compound; space group; method; computed VBM–CBM gap [eV]
tetragonal Mo5Sc; P4/mmm; HSE06; 0.00